DFT results

| Compound | System | Theory | Remark | log10(rate/s⁻¹) per free site from the gas at 1 Torr, 100 °C | log10(rate/s⁻¹) per free site from the gas at 1 Torr, 200 °C | log10(rate/s⁻¹) per free site from the gas at 1 Torr, 300 °C | log10(rate/s⁻¹) per free site from the gas at 1 Torr, 400 °C | log10 k_ads→TS (k in s⁻¹) at 100 °C | log10 k_ads→TS (k in s⁻¹) at 200 °C |
|---|---|---|---|---|---|---|---|---|---|
| β-Si3N4(0001) with 6.0 NH2 and 6.0 NH per nm² | reaction N-AlMeCl* + NH3 → N-AlCl(NH2)* + CH4 (co-reactant's ligand exchange; following N-H* + AlMe2Cl → N-AlMeCl* + CH4; the grafted Al is bonded to one N and two NH2 of the surface), 1.50 nm² cell | transition-state theory on HSE06-D3(BJ)//r²SCAN+rVV10 | r2SCAN+rVV10 missed its lab check on barriers | -10.9 | -7.8 | -5.8 | -4.4 | -6.0 | -2.0 |